Calculated properties

Mg3Y6Al2In in Immm, +4.5% shear strain between [010] and [001] by LDA => density of states within about 0.4 eV of the Fermi level 0.671 states/eV per atom
HfTi2C2 in Immm by r²SCAN => density of states within about 0.4 eV of the Fermi level 0.475 states/eV per atom, highest zone-centre vibration of the computed cell 649.4 cm⁻¹